First-principles data

With HSE, we obtain for Al substituting for In in CuInCl4 (space group I-4) (20% Al) a calculated energy separation between the highest filled and lowest empty states of 3.068 eV.